When a Tl₅Br₄I(110) slab [#139] (slab thickness = 6.6 Å) is calculated with PET-MAD-S 1.6 (machine-learned potential), the γ_surf is 0.1 J/m2. When V_Gd⁰ (site 2 of 4) in Gd₂Ge₂O₇ (gadolinium pyrogermanate) [#1] (44 atoms/cell) is calculated with HISS (remark: doubtful), the calculated largest gap near E_F is 2.770 eV, the calculated E_LUMO − E_HOMO is 1.162 eV, the net spin magnetic moment per cell is 48 μ_B and the highest spin moment of any atom is 6.949 μ_B. We ran DFT (PBEsol) on GdYPd₆In [#156] and found that its magnetic moment per atom is 0.8 μ_B/atom. When HfTa4N4 [I4/m] is calculated with vdW-DF-cx, the DOS within ~0.4 eV of E_F is 0.388 states/eV per atom. When the (100) surface of CdCoOS [P4/nmm] (11.2 Å film) is calculated with HSE06 hybrid DFT (remark: doubtful: the run may have ended in a false, metastable or unconverged electronic or spin state), the DOS within ~0.2 eV of E_F is 0.160 states/eV per atom and the spin polarization around the Fermi energy is -4.01 %. We ran r2SCAN meta-GGA on Ga_Sb⁰ (site 1 of 5) in Ga₃Al₃AsSb₅ [#156] (36 atoms/cell) and found that its average nearest-neighbor outward relaxation at the defect site is -0.151 angstrom and its greatest distance moved by any host atom is 0.174 angstrom. When an Y₂Pd₂Ga(100) slab [#127] (slab thickness = 11.2 Å) is calculated with r²SCAN+D3(BJ)-ATM, the DOS within ~0.2 eV of E_F is 0.581 states/eV per atom. When the (110) surface of CrCoB [Fmmm] (3.5 Å film) is calculated with DFT (PBEsol) (remark: doubtful), the E_vac − E_F is 4.6 eV. When Ba₆Sr₂Mg [#8] is calculated with DFT (PBEsol), the DOS within ~0.4 eV of E_F is 1.369 states/eV per atom and the alloy formation enthalpy from the I4/mmm parent compounds Ba₈Mg and Sr₈Mg is 1.075 meV per atom. We ran HSE06 hybrid DFT on Mg substituting for Lu in LuPO4 [I41/a] (1 in 4) and found that its calculated largest gap near E_F is 6.949 eV, its calculated E_LUMO − E_HOMO is 0.382 eV, its net spin magnetic moment per cell is 1 μ_B and its highest spin moment of any atom is 0.190 μ_B. In experiments on undoped LuPO4 (I41/amd), the band gap is 8.3 eV. When Sr₂Ca₂In₂N [#141] is calculated with HSE06 hybrid DFT, the calculated band gap is 0.0 eV. When La₃NiCu₃ [#12] is calculated with HSE06 hybrid DFT (remark: doubtful: it includes the strain energy of another functional's geometry), the ΔE_f is -0.2 eV per atom. When the (001) surface of CaNiGa4 [Pmma] (20.5 Å film) is calculated with BEEF-vdW (remark: doubtful: it includes the strain energy of another functional's geometry), the γ_surf is 0.6 J/m2. We ran BLYP on a neutral O interstitial in Sc6Sb5Se [C2/m] (36-atom cell, from the pure elements) (remark: doubtful: it includes the strain energy of another functional's geometry) and found that its E_form is -2.6 eV. When a CuZnBi(110) slab [#216] (slab thickness = 6.6 Å) is calculated with r2SCAN meta-GGA, the DOS within ~0.2 eV of E_F is 0.274 states/eV per atom. When a Bi₅Sb₇(010) slab [#8] (slab thickness = 19.9 Å) is calculated with MACE-MPA-0 (machine-learned potential), the γ_surf is 0.4 J/m2.